Task: estimate the WC result for RhRu<sub>7</sub> in No. 225.
Answer: average DOS within approximately ±0.2 eV of the Fermi level 1.016 states/eV per atom

Q: What does r²SCAN give for WSe<sub>4</sub> in No. 124 (remark: doubtful)?
A: The average DOS within approximately ±0.2 eV of the Fermi level is 0.478 states/eV per atom.